DFT results

| Formula | Symmetry | System | Functional | Remark | Result |
|---|---|---|---|---|---|
| In6Se5S | - | sheet, -2% uniaxial strain along a shortest lattice vector | PBEsol | - | energy relative to the unstrained structure 2.267 meV atom⁻¹; uniaxial stress as force per unit width (positive for tension) -1.082 N/m |
| Zr4O7Te | #25 | under uniaxial strain of +2.4% in the [010] direction, other dimensions fixed | PBEsol | - | energy relative to the unstrained structure 5.737 meV atom⁻¹; uniaxial stress (+ tensile, − compressive) 5.291 GPa |
| SiGe | P-3m1 | +0.8% biaxial strain in the (11-20) plane | PET-OMat-S (machine-learned potential) | - | energy relative to the unstrained structure 1.443 meV atom⁻¹; average of the two in-plane principal stresses (tension taken as positive) 1.321 GPa |
| Hf3S4Se2 | #8 | biaxially strained by +1% in the (010) plane, cell otherwise fixed | SevenNet-0+D3(BJ) (machine-learned potential) | - | energy relative to the unstrained structure 1.358 meV atom⁻¹; average of the two in-plane principal stresses (tension taken as positive) 0.938 GPa |
| wurtzite HgTe | P63mc | +2.4% biaxial strain in the (11-20) plane, other dimensions held | BLYP | - | energy relative to the unstrained structure 9.635 meV atom⁻¹; average of the two in-plane principal stresses (tension taken as positive) 1.530 GPa |
| BaCaTiO4 | I4mm | +1.6% biaxial strain in the (100) plane, other dimensions held | PBEsol | - | energy relative to the unstrained structure 4.769 meV atom⁻¹; average of the two in-plane principal stresses (tension taken as positive) 3.506 GPa |
| TaMoN | #129 | biaxially strained by -2.25% in the (110) plane, cell otherwise fixed | MACE-MPA-0 (machine-learned potential) | - | energy relative to the unstrained structure 28.84 meV atom⁻¹; average of the two in-plane principal stresses (tension taken as positive) -18.52 GPa |
| In2Ga2Sb3P | #160 | +4.5% [11-20] uniaxial strain | r2SCAN+D4 | doubtful | energy relative to the unstrained structure 12.27 meV atom⁻¹ |
| LiCuIn2Se4 | I-4 | -1% biaxial strain in the (001) plane | PET-OMat-S (machine-learned potential) | - | energy relative to the unstrained structure 0.765 meV atom⁻¹; average of the two in-plane principal stresses (tension taken as positive) -0.476 GPa |
| 2H-Si | - | (0001) plane strained biaxially by +1.2% | SCC-DFTB (tight binding) | - | energy relative to the unstrained structure 4.049 meV atom⁻¹; average of the two in-plane principal stresses (tension taken as positive) 2.611 GPa |
| K3Mo2Cl9 | #194 | (0001) plane strained biaxially by +1.2% | MACE-MPA-0+D3(BJ) (machine-learned potential) | - | energy relative to the unstrained structure 0.880 meV atom⁻¹; average of the two in-plane principal stresses (tension taken as positive) 0.433 GPa |
| Zn2SSe | #160 | +2.25% [1-100] uniaxial strain | PBE | - | energy relative to the unstrained structure 2.537 meV atom⁻¹; uniaxial stress (+ tensile, − compressive) 1.832 GPa |
| Al3InAs4 | #215 | -0.5% [110] uniaxial strain | PBE | - | energy relative to the unstrained structure 0.190 meV atom⁻¹; uniaxial stress (+ tensile, − compressive) -0.479 GPa |
| MoGeSi | I4mm | +3% biaxial strain in the (001) plane, other dimensions held | PBE | - | energy relative to the unstrained structure 33.06 meV atom⁻¹; average of the two in-plane principal stresses (tension taken as positive) 11.54 GPa |
| Cd5S2Se3 | #12 | sheared by +2.25% between the [100] and [010] axes | r2SCAN | - | energy relative to the unstrained structure 1.289 meV atom⁻¹; shear stress component 0.836 GPa |
| Al4P2AsSb | #25 | (010) plane strained biaxially by -1% | GFN1-xTB (tight binding) | - | energy relative to the unstrained structure 1.824 meV atom⁻¹; average of the two in-plane principal stresses (tension taken as positive) -1.310 GPa |
| CdHgTe2 | #115 | -2% [100] uniaxial strain | Stillinger-Weber (force field) | - | energy relative to the unstrained structure 2.036 meV atom⁻¹; uniaxial stress (+ tensile, − compressive) -0.963 GPa |
| MnFe2Ni9 | #164 | biaxially strained by +4.5% in the (0001) plane, cell otherwise fixed | PET-OMat-S (machine-learned potential) | - | energy relative to the unstrained structure 55.78 meV atom⁻¹; average of the two in-plane principal stresses (tension taken as positive) 15.99 GPa |
| GeSi3 | #8 | (001) plane strained biaxially by -2% | GFN1-xTB (tight binding) | - | energy relative to the unstrained structure 10.06 meV atom⁻¹; average of the two in-plane principal stresses (tension taken as positive) -3.673 GPa |
| Hf7ZrN8 | P-6m2 | +2% biaxial strain in the (10-10) plane, other dimensions held | MACE-MPA-0 (machine-learned potential) | - | energy relative to the unstrained structure 17.78 meV atom⁻¹; average of the two in-plane principal stresses (tension taken as positive) 11.53 GPa |
| In2Ga5As7 | #160 | biaxially strained by +2% in the (0001) plane, cell otherwise fixed | GFN1-xTB (tight binding) | - | energy relative to the unstrained structure 7.711 meV atom⁻¹; average of the two in-plane principal stresses (tension taken as positive) 2.410 GPa |
| WGe2 | #139 | biaxially strained by +1% in the (100) plane, cell otherwise fixed | CHGNet 0.3.0 (machine-learned potential) | - | energy relative to the unstrained structure 4.293 meV atom⁻¹; average of the two in-plane principal stresses (tension taken as positive) 3.835 GPa |
| ZrTa4C5 | #166 | biaxially strained by -3% in the (0001) plane, cell otherwise fixed | SevenNet-l3i5 (machine-learned potential) | - | energy relative to the unstrained structure 46.87 meV atom⁻¹; average of the two in-plane principal stresses (tension taken as positive) -23.02 GPa |
| MgZnO2 | #166 | -2% [1-100] uniaxial strain | PBEsol | - | energy relative to the unstrained structure 3.152 meV atom⁻¹; uniaxial stress (+ tensile, − compressive) -5.142 GPa |